{"compound": "Cu2O(100) with 5.6 bridging OH per nm² (a model of copper's native oxide), carrying the product of Ru(C6H6)(chd) → C12H13Ru* + H* (by C-H scission, and then H2O leaves to the gas, taking the surface's OH with it)", "system": "reaction Ru(chd)(C6H5)* + H2 → Ru(C6H5)(H2)* + chd (with the co-reactant's H-H bond parted), 1.43 nm² of surface per supercell", "method": "HSE06-D3(BJ)//r2SCAN+rVV10", "remark": "not checked against measurements; a higher saddle may lie on the way; a lower path may exist; an unconfirmed saddle; the precursor's own reaction is doubtful; the saddle may be that of another motion", "E_a from the adsorbed state [eV]": 1.27, "ΔE‡ relative to the separated reactants [eV]": 1.15}
{"compound": "Ge(100)-(2×1):H with one H per dimer atom", "system": "reaction Ge-H* + MoO2Cl2 → Ge-MoO2Cl* + HCl, 1.28 nm² of surface per supercell", "method": "r2SCAN+rVV10", "remark": "this method missed its lab check on barriers", "E_a from the adsorbed state [eV]": 1.11, "ΔE‡ relative to the separated reactants [eV]": 0.64}
{"compound": "bare (110) face of RuO₂", "system": "reaction HfCl4 → HfCl3* + Cl*, 1.18 nm² of surface per supercell", "method": "optB88-vdW//r2SCAN+rVV10", "remark": "r2SCAN+rVV10 missed its lab check on barriers; its electronic state is in doubt; r2SCAN+rVV10's magnetism here may be an artefact", "E_a from the adsorbed state [eV]": 0.08, "ΔE‡ relative to the separated reactants [eV]": -3.17}
{"compound": "dried a-SiO₂ with strained, exposed Si sites and 1.4 free OH/nm²", "system": "reaction O-H* + Hf(MeCp)2Me(OMe) → O-Hf(MeCp)2Me* + MeOH (Hf(MeCp)2Me(OMe) = methoxo(methyl)bis(methylcyclopentadienyl)hafnium), 1.45 nm² of surface per supercell", "method": "ωB97M-V//r2SCAN+rVV10", "remark": "r2SCAN+rVV10 missed its lab check on barriers; one patch of a glass that a learned potential made; the slab has a lower form", "E_a from the adsorbed state [eV]": 1.70, "ΔE‡ relative to the separated reactants [eV]": -0.70}
{"compound": "amorphous HfO₂ with 6.7 OH/nm²", "system": "reaction O-H* + SiH3(nBu) → O-SiH2(nBu)* + H2 (SiH3(nBu) = butylsilane), 1.19 nm² of surface per supercell", "method": "r2SCAN+rVV10", "remark": "this method missed its lab check on barriers; a lower path may exist; one patch of a glass that a learned potential made", "E_a from the adsorbed state [eV]": 1.13, "ΔE‡ relative to the separated reactants [eV]": 0.28}
{"compound": "uncovered cubic TaN(100) in a distorted form", "system": "reaction SiMe2(NMe2)2 → SiMe2(NMe2)* + NMe2* (SiMe2(NMe2)2 = bis(dimethylamino)dimethylsilane), 1.54 nm² of surface per supercell", "method": "RPBE//r2SCAN+rVV10", "remark": "r2SCAN+rVV10 missed its lab check on barriers; a structure isn't fully relaxed; its electronic state is in doubt; the ideal slab's distortion is peculiar to this cell", "E_a from the adsorbed state [eV]": 0.04, "ΔE‡ relative to the separated reactants [eV]": 0.40}
{"compound": "a-Si₃N₄ with 4.3 NH₂/nm² and 4.3 NH/nm²", "system": "reaction N-H* + Mn(iPr-amd)2 → N-Mn(iPr-amd)* + HiPr-amd (Mn(iPr-amd)2 = bis(N,N'-diisopropylacetamidinato)manganese), 2.33 nm² of surface per supercell", "method": "HSE06-D3(BJ)//r2SCAN+rVV10", "remark": "r2SCAN+rVV10 missed its lab check on barriers; a higher saddle may lie on the way; its edge-sharing tetrahedra may be unusually reactive; one patch of a glass that a learned potential made; the adsorbed molecule has a nearly broken bond; the slab has a lower form", "E_a from the adsorbed state [eV]": 0.22}
{"compound": "bare C54-TiSi₂(001) slab", "system": "reaction C5H13O2Si* + H2O → C5H14O2Si + OH* at a full inhibitor layer of trimethoxy(propyl)silane (bound by Si(nPr)(OMe)3 → SiC5H13O2* + CH3O*; 1.3 per nm²), 1.57 nm² of surface per supercell", "method": "rev-vdW-DF2//r2SCAN+rVV10", "remark": "r2SCAN+rVV10 missed its lab check on layers' densities and losses; the slab has a lower form", "E_a from the adsorbed state [eV]": 0.64, "ΔE‡ relative to the separated reactants [eV]": -0.17, "energy of the adsorbed products relative to the separated reactants [eV]": -0.83, "energy of the separated products relative to the separated reactants [eV]": 0.57, "product desorption energy [eV]": 1.40}
{"compound": "clean (111) facet of Cu", "system": "reaction C2H5S2* → C2H4S + SH* at a full inhibitor layer of 1,2-ethanedithiol (bound by ethanedithiol → C2H5S2* + ½ H2; 6.1 per nm²), 1.48 nm² of surface per supercell", "method": "r2SCAN+rVV10", "remark": "this method missed its lab check on layers' densities and losses; its electronic state is in doubt", "activation barrier [eV]": 1.80}
{"compound": "clean (110) facet of Mo", "system": "reaction C6H17N2Si* → CH2* + C5H15N2Si* at a full inhibitor layer of bis(dimethylamino)dimethylsilane (bound by SiMe2(NMe2)2 → SiC6H17N2* + ½ H2; 2.0 per nm²), 1.54 nm² of surface per supercell", "method": "optB88-vdW//r2SCAN+rVV10", "remark": "r2SCAN+rVV10 missed its lab check on layers' densities and losses", "activation barrier [eV]": 0.29}
{"compound": "H-terminated Si(110) (one H per top-layer Si atom)", "system": "reaction Si-H* + Hf(MeCp)2Me(OMe) → Si-Me* + HfH(MeCp)2(OMe) (Hf(MeCp)2Me(OMe) = methoxo(methyl)bis(methylcyclopentadienyl)hafnium), 1.25 nm² of surface per supercell", "method": "ωB97M-V//r2SCAN+rVV10", "remark": "r2SCAN+rVV10 missed its lab check on barriers", "E_a from the adsorbed state [eV]": 2.15, "ΔE‡ relative to the separated reactants [eV]": 1.44}
{"compound": "bare (100) face of TiN", "system": "reaction C5HF6O2* + H2 → Hhfac + H* at a full inhibitor layer of hexafluoroacetylacetone (enol) (bound by Hhfac → C5HO2F6* + ½ H2; 2.8 per nm²), 1.78 nm² of surface per supercell", "method": "r2SCAN+rVV10", "remark": "this method missed its lab check on layers' densities and losses; a higher saddle may lie on the way; an unconfirmed saddle; its electronic state is in doubt", "E_a from the adsorbed state [eV]": 1.58, "ΔE‡ relative to the separated reactants [eV]": 1.35}
{"compound": "clean (110) facet of W", "system": "reaction Ru(acac)3 → Ru(acac)2* + acac* (Ru(acac)3 = tris(acetylacetonato)ruthenium), 1.48 nm² of surface per supercell", "method": "rev-vdW-DF2//r2SCAN+rVV10", "remark": "r2SCAN+rVV10 missed its lab check on barriers; a higher saddle may lie on the way; a lower path may exist; a structure isn't fully relaxed; crowded by its periodic images; the adsorbed molecule has a nearly broken bond", "E_a from the adsorbed state [eV]": 1.42}
{"compound": "clean (0001) facet of Ru", "system": "reaction [C4H6O2]H* + RuO4 → [C4H6O2]ORuO2(OH)* at a full inhibitor layer of butanoic acid (bound by nPrCOOH → C4H7O2* + ½ H2; 6.3 per nm²), less one molecule per cell,, 1.57 nm² of surface per supercell", "method": "r2SCAN+rVV10", "remark": "not checked against measurements; an unconfirmed saddle; the adsorbed precursor is ionized, so this holds only at about one per cell", "E_a from the adsorbed state [eV]": 1.58}
{"compound": "NiSi(010) (bare, space group Pnma, shortest axis b)", "system": "reaction HfCp(NMe2)3 → Hf(NMe2)3* + C5H5* (with further changes of bonds; HfCp(NMe2)3 = (cyclopentadienyl)tris(dimethylamido)hafnium), 1.13 nm² of surface per supercell", "method": "optB88-vdW//r2SCAN+rVV10", "remark": "r2SCAN+rVV10 missed its lab check on barriers; a lower path may exist; crowded by its periodic images; other bonds change too; the slab has a lower form", "E_a from the adsorbed state [eV]": 1.39, "ΔE‡ relative to the separated reactants [eV]": -0.48}
{"compound": "clean (111) facet of Pt", "system": "reaction C2H3O2* + H2O → AcOH + OH* at a full inhibitor layer of acetic acid (bound by AcOH → C2H3O2* + ½ H2; 7.2 per nm²), 1.67 nm² of surface per supercell", "method": "rev-vdW-DF2//r2SCAN+rVV10", "remark": "r2SCAN+rVV10 missed its lab check on layers' densities and losses; a higher saddle may lie on the way; includes a rearrangement of the surface", "E_a from the adsorbed state [eV]": 0.73}